Q: What does r2SCAN+rVV10 give for the Rh cluster of 4 atoms on the hydroxylated α-Al2O3(0001) surface, with 15.3 bridging OH per nm² (putative global minimum, unreacted with the surface) (remark: this method missed its lab check)?
A: The binding energy per atom against isolated adatoms (positive if bound) is 1.79 eV, the energy to detach one atom as an isolated adatom is 2.83 eV, the energy per atom relative to the bulk metal is 2.89 eV, the binding energy per atom against free atoms (positive if bound) is 2.90 eV and the energy to split into adsorbed clusters of 2 and 2 atoms is 3.54 eV.

Q: What does rev-vdW-DF2 give for the Cr(CO)6/RuAl(110) adsorption system with a bare substrate (associative (non-dissociative) adsorption at 1.00 nm⁻²) (remark: at best metastable, as a reacted form is lower in r2SCAN+rVV10)?
A: The shortest bond from adsorbate C to surface Ru is 2.12 Å.

Task: estimate the ωB97M-V without VV10//ωB97X-D3(BJ) result for gaseous HfOCl (name: chlorooxohafnium) (remark: not checked against measurements).
Answer: mean static electronic polarizability 12.4 Å³

Q: What does HSE06 on r2SCAN geometries give for an O atom (bonded to 3 In and 1 Zn; 2.46 Å from the defect) at an O vacancy holding two H (charge +2; as one H on metal and a hydroxyl; the missing O was bonded to 3 In; nearest metals In at 1.8 Å, In at 2.3 Å, In at 2.3 Å, In at 3.2 Å and In at 3.6 Å) in amorphous In-Ga-Zn oxide (In:Ga:Zn = 10:1:1) (remark: such values missed their lab check; a learned potential made the glass)?
A: The quadrupole coupling C_Q of ¹⁷O is 1.99 MHz.